1. antipolar Hf₀.₅Zr₀.₅O₂, orthorhombic, SG 61 (Pbca), polar-phase (011) in-plane lattice, ε∥ = +2%, this phase in its lowest-energy epitaxial orientation, single quasirandom Hf₁₆Zr₁₆O₆₄ supercell: LDA (remark: not checked against measurements) smallest pseudocubic lattice constant 4.972 Å, bpc (apc ≤ bpc ≤ cpc) 5.035 Å, long-axis lattice parameter of the pseudocubic cell 5.302 Å
2. antipolar o-Hf₀.₅Zr₀.₅O₂ (Pbca) with Sn substituted at 6.25% of the cation sites, polar-phase (111) in-plane lattice, ε∥ = 0%, this phase in its lowest-energy epitaxial orientation, single quasirandom Hf₁₅Zr₁₅Sn₂O₆₄ supercell: PBEsol (remark: not checked against measurements) smallest pseudocubic lattice constant 5.016 Å, bpc (apc ≤ bpc ≤ cpc) 5.061 Å, long-axis lattice parameter of the pseudocubic cell 5.238 Å
3. orthorhombic antipolar ZrO₂ (space group No. 61, Pbca) containing yttrium on 3.12% and vanadium on 3.12% of its cation sites, stress-free, Zr₃₀YVO₆₄ SQS supercell, one configuration: r2SCAN (remark: not checked against measurements) smallest pseudocubic lattice constant 5.044 Å, bpc (apc ≤ bpc ≤ cpc) 5.101 Å, long-axis lattice parameter of the pseudocubic cell 5.268 Å
4. ZrO₂:Y,Mo (6.25 and 3.12 cat%, respectively) in the monoclinic P21/c phase, stress-free, Zr₂₉Y₂MoO₆₄ SQS supercell, one configuration: HSE06 (remark: not checked against measurements) smallest pseudocubic lattice constant 5.162 Å, bpc (apc ≤ bpc ≤ cpc) 5.203 Å, long-axis lattice parameter of the pseudocubic cell 5.342 Å